Calculations on Zr₂VIn₃ (space group R-3m) (on the lattice of Zr2VAl3) with r2SCAN meta-GGA yield a mean distance to the closest neighbouring atom of 2.803 angstrom and an avg. NN distance at the In site (6 neighbors) of 2.657 angstrom. Calculations on Hf₂ZrRh (space group P4/mmm) (+1.6% uniaxial strain along [110], other dimensions held) with r2SCAN meta-GGA yield a mean distance to the closest neighbouring atom of 2.889 angstrom, a shortest Zr–neighbor distance in the first coordination shell of 3.116 angstrom and a distance from Zr to its farthest first-shell neighbor of 3.677 angstrom. Calculations on Lu₅N₄ (space group R-3m) (on the lattice of Sc5N4) with r²SCAN+D3(BJ) yield a mean distance to the closest neighbouring atom of 2.214 angstrom and an average Lu-site bond length (first coordination sphere) of 2.251 angstrom. With r2SCAN meta-GGA, we obtain for α-Sn (+4.5% biaxial strain in the (001) plane, other dimensions held) a mean distance to the closest neighbouring atom of 2.930 angstrom, a shortest Sn–neighbor distance in the first coordination shell of 2.930 angstrom and a distance from Sn to its farthest first-shell neighbor of 2.930 angstrom. With r2SCAN meta-GGA, we obtain for Sc₂Ti₄C₃ (space group C2/m) (on the lattice of Zr4Sc2C3) a mean distance to the closest neighbouring atom of 2.214 angstrom and an avg. NN distance at the Ti site (3 neighbors) of 2.175 angstrom. With HSE06 hybrid DFT, we obtain for Ca₄Ga₆O₁₃ (space group I-43m) (on the lattice of Ca4Al6O13) a mean distance to the closest neighbouring atom of 1.898 angstrom and an avg. NN distance at the Ga site (4 neighbors) of 1.815 angstrom. With r2SCAN meta-GGA, we obtain for CoNiGeSi3 (space group R3m) (+1.6% uniaxial strain along [0001], other dimensions held) a mean distance to the closest neighbouring atom of 2.318 angstrom, a shortest Ni–neighbor distance in the first coordination shell of 2.356 angstrom and a distance from Ni to its farthest first-shell neighbor of 2.520 angstrom. With r²SCAN+D3(BJ), we obtain for MgAcSiBr (space group R-3m) (on the lattice of MgAcGeBr) a mean distance to the closest neighbouring atom of 2.958 angstrom and an avg. NN distance at the Si site (7 neighbors) of 2.925 angstrom. Calculations on ScGa2AlN4 (space group P2/m) (on the lattice of ScIn2AlN4) with r2SCAN meta-GGA yield a mean distance to the closest neighbouring atom of 2.146 angstrom and an avg. NN distance at the Ga site (6 neighbors) of 2.245 angstrom. Calculations on Sc3ZrAs2 (space group P-4m2) (on the lattice of Sc3ZrSb2) with r2SCAN meta-GGA yield a mean distance to the closest neighbouring atom of 2.949 angstrom and an avg. NN distance at the As site (9 neighbors) of 3.018 angstrom. With r2SCAN meta-GGA, we obtain for HfNb₅ (space group C2/m) (on the lattice of TiNb5) a mean distance to the closest neighbouring atom of 2.795 angstrom and an avg. NN distance at the Hf site (14 neighbors) of 3.038 angstrom. Calculations on RuPd (space group R-3m) with r2SCAN meta-GGA yield a mean distance to the closest neighbouring atom of 2.702 angstrom, a lattice parameter a of 2.702 angstrom, a unit-cell parameter c of 13.42 angstrom and an avg. NN distance at the Ru site (12 neighbors) of 2.714 angstrom. Calculations on ZnLaPt₂Al₂ (space group P-3m1) (on the lattice of MgLaPt2Al2) with r2SCAN meta-GGA yield a mean distance to the closest neighbouring atom of 2.711 angstrom and an avg. NN distance at the Zn site (12 neighbors) of 2.847 angstrom. With HSE06 hybrid DFT, we obtain for LiZnAsO4 (space group I-4) (on the lattice of LiZnPO4) a mean distance to the closest neighbouring atom of 1.751 angstrom. Calculations on Ba₃Cd₃SbAs₂H₃ (space group R3) (on the lattice of Ba3Mg3SbAs2H3) with r2SCAN meta-GGA yield a mean distance to the closest neighbouring atom of 2.310 angstrom and an average Cd-site bond length (first coordination sphere) of 1.928 angstrom. Calculations on CsMgAgSe₂ (space group Cmme) (on the lattice of CsMgAgS2) with r2SCAN meta-GGA yield a mean distance to the closest neighbouring atom of 2.709 angstrom and an avg. NN distance at the Se site (3 neighbors) of 2.533 angstrom. Calculations on BaCu₂HfS₄ (space group I222) (on the lattice of BaCu2HfSe4) with r2SCAN meta-GGA yield a mean distance to the closest neighbouring atom of 2.381 angstrom and an avg. NN distance at the S site (2 neighbors) of 2.310 angstrom. With r2SCAN meta-GGA, we obtain for Mo3Cu (space group Cmmm) (on the lattice of V3Cu) a mean distance to the closest neighbouring atom of 2.489 angstrom and an avg. NN distance at the Mo site (14 neighbors) of 2.744 angstrom. With r²SCAN+D3(BJ), we obtain for ZrPt2SSe5 (space group P3m1) (+2.25% uniaxial strain along [0001], other dimensions held) a mean distance to the closest neighbouring atom of 2.547 angstrom, a shortest S–neighbor distance in the first coordination shell of 2.437 angstrom and a distance from S to its farthest first-shell neighbor of 2.437 angstrom. Calculations on Sr2SiGeO6 (space group P21) with DFT (PBEsol) (remark: doubtful) yield a mean distance to the closest neighbouring atom of 1.829 angstrom. Calculations on WNbC₂ (space group Pmm2) (on the lattice of WMoC2) with r2SCAN meta-GGA yield a mean distance to the closest neighbouring atom of 2.174 angstrom and an avg. NN distance at the Nb site (6 neighbors) of 2.222 angstrom. With r2SCAN meta-GGA, we obtain for CaZrBi2 (space group R-3m) (+2.4% uniaxial strain along [1-100], other dimensions held) a mean distance to the closest neighbouring atom of 3.077 angstrom, a shortest Bi–neighbor distance in the first coordination shell of 3.029 angstrom and a distance from Bi to its farthest first-shell neighbor of 3.262 angstrom. Calculations on Ni4N (space group Pm-3m) (-2.4% biaxial strain in the (001) plane, other dimensions held) with r2SCAN meta-GGA yield a mean distance to the closest neighbouring atom of 1.959 angstrom, a shortest Ni–neighbor distance in the first coordination shell of 1.801 angstrom and a distance from Ni to its farthest first-shell neighbor of 2.579 angstrom. Calculations on Zr₃VCN (space group Imm2) (on the lattice of Ti3VCN) with r2SCAN meta-GGA yield a mean distance to the closest neighbouring atom of 2.042 angstrom and an avg. NN distance at the Zr site (3 neighbors) of 2.104 angstrom. Calculations on Ga₈NP₇ (space group P-4m2) (on the lattice of Al8NP7) with r2SCAN meta-GGA yield a mean distance to the closest neighbouring atom of 2.236 angstrom and an average Ga-site bond length (first coordination sphere) of 2.280 angstrom. With HSE06 hybrid DFT, we obtain for Mg₂Cd₃Te₅ (space group R3m) (-3% biaxial strain in the (10-10) plane, other dimensions held) a mean distance to the closest neighbouring atom of 2.757 angstrom, a shortest Te–neighbor distance in the first coordination shell of 2.736 angstrom and a distance from Te to its farthest first-shell neighbor of 2.791 angstrom. With r²SCAN+D3(BJ), we obtain for TaMoS₃Te (space group P3m1) (+2% biaxial strain in the (0001) plane, other dimensions held) a mean distance to the closest neighbouring atom of 2.507 angstrom, a shortest S–neighbor distance in the first coordination shell of 2.441 angstrom and a distance from S to its farthest first-shell neighbor of 2.459 angstrom. Calculations on Cd5Se3Te2 (space group Imm2) with r2SCAN meta-GGA (remark: doubtful: two programs disagree under PBEsol) yield a mean distance to the closest neighbouring atom of 2.692 angstrom and a b lattice parameter of 22.30 angstrom. Calculations on SrNiZnAl2 (space group I4mm) (on the lattice of SrPtZnAl2) with r2SCAN meta-GGA yield a mean distance to the closest neighbouring atom of 2.639 angstrom and an avg. NN distance at the Ni site (5 neighbors) of 2.481 angstrom. With HSE06 hybrid DFT, we obtain for Sr₃W₂O₉ (space group R-3m) (on the lattice of Ba3W2O9) a mean distance to the closest neighbouring atom of 2.092 angstrom and an avg. NN distance at the Sr site (12 neighbors) of 2.884 angstrom. With rVV10, we obtain for HfV₃S₃Se₅ (space group P3m1) (on the lattice of HfSn3S3Se5) a mean distance to the closest neighbouring atom of 2.578 angstrom and an avg. NN distance at the V site (6 neighbors) of 2.581 angstrom. With HSE06 hybrid DFT, we obtain for InAl₃Sb₂P₂ (space group P3m1) (+1.5% uniaxial strain along [1-100], other dimensions held) a mean distance to the closest neighbouring atom of 2.483 angstrom, a shortest Al–neighbor distance in the first coordination shell of 2.378 angstrom and a distance from Al to its farthest first-shell neighbor of 2.674 angstrom.